Computed values

Th$_2$HfSe$_6$ in P$\bar{3}$1m by G0W0 with spin-orbit coupling -> calculated band gap 2.6 eV
B5C2N5 in Cm by hybrid DFT (HSE06) -> calculated band gap 2.6 eV
NaAc$_3$CdO$_6$ in R$\bar{3}$c by hybrid DFT (HSE06) -> calculated band gap 3.7 eV
Nb$_4$KrF$_{22}$ in P$\bar{1}$ by r2SCAN+rVV10 -> calculated band gap 4.1 eV
AcCu in P6$_3$/mmc by r2SCAN+rVV10 -> calculated band gap 0.0 eV
Cd$_{15}$Zn$_{16}$AlPTe$_{31}$ in Cm by HSEsol -> calculated band gap 1.8 eV
Na$_3$CaPt$_6$B$_2$ in P6/mmm by DFT (r2SCAN) -> calculated band gap 0.0 eV
MgZn$_5$BeAl$_{10}$GeO$_{24}$ in Cm by hybrid DFT (HSE06) -> calculated band gap 5.8 eV
KAgMgTe$_2$ in I$\bar{4}$m2 by hybrid DFT (HSE06) -> calculated band gap 2.3 eV
AgSc15O16(SeO3)8 in P1 by hybrid DFT (HSE06) -> calculated band gap 2.6 eV
Al$_5$Zr$_{16}$N$_{12}$ in Pmma by DFT (r2SCAN) -> calculated band gap 0.0 eV
Hf$_8$Zr$_8$Hg$_8$C$_{12}$O in P3m1, no spin by DFT (r2SCAN) -> calculated band gap 0.0 eV
LiSr$_2$Zn$_2$GaN$_4$ in P2$_1$/m by DFT (r2SCAN) -> calculated band gap 1.6 eV
Al$_3$BC in R3m by hybrid DFT (HSE06) -> calculated band gap 0.1 eV
V$_2$SiO$_4$ in Imma by hybrid DFT (HSE06) -> calculated band gap 2.7 eV
CdS in P6$_3$/mmc by hybrid DFT (HSE06) -> calculated band gap 1.7 eV; vs observed: CdS (wurtzite, P63mc): band gap = 2.42 eV (at Γ)
Rh2O3(II)-type In$_2$O$_3$ by hybrid DFT (HSE06) -> calculated band gap 2.5 eV; vs observed: In2O3 (cubic, Ia-3): band gap = 2.8 eV (direct)
ZnRe2N4 in P63/mmc by hybrid DFT (HSE06) -> calculated band gap 1.0 eV
CaPt in P6$_3$/mmc by DFT (r2SCAN) -> calculated band gap 0.0 eV
Lu$_{16}$NiTi$_{15}$O$_{56}$ in R$\bar{3}$m, start: r²SCAN by GW (G0W0@r2SCAN) -> calculated band gap 3.2 eV
CsSbF$_6$ in R$\bar{3}$ by G0W0 with spin-orbit coupling -> calculated band gap 10.7 eV
Cu2MgSn3S8 in R-3m by hybrid DFT (HSE06) -> calculated band gap 1.4 eV; vs observed: Cu2MgSn3S8 (cubic, Fd-3m): band gap = 1.65 eV (powder)
K$_4$SiSe$_2$S$_2$ in P2$_1$2$_1$2 by hybrid DFT (HSE06) -> calculated band gap 3.5 eV
RaMgCl$_4$ in I4$_1$/a by hybrid DFT (HSE06) -> calculated band gap 6.5 eV
BaLaAlTiO$_6$ in F$\bar{4}$3m by hybrid DFT (HSE06) -> calculated band gap 4.5 eV
In3SbAsP in Cm by r2SCAN+rVV10 -> calculated band gap 0.1 eV
Ga3I in I-42d by r2SCAN+rVV10 -> calculated band gap 0.9 eV
RbCa23Zr3TaO32 in Cm by r2SCAN0 -> calculated band gap 6.5 eV
PrPaO$_4$ in Pbcm by hybrid DFT (HSE06) (remark: 4f levels left out) -> calculated band gap 4.6 eV
Na$_3$SbO in P$\bar{1}$, start: r²SCAN by GW (G0W0@r2SCAN) -> calculated band gap 1.5 eV
InTi4N5 in P-31m by DFT (r2SCAN) -> calculated band gap 0.0 eV
TlMg$_5$Cd$_3$Se$_9$ in P1 by HSEsol -> calculated band gap 0.8 eV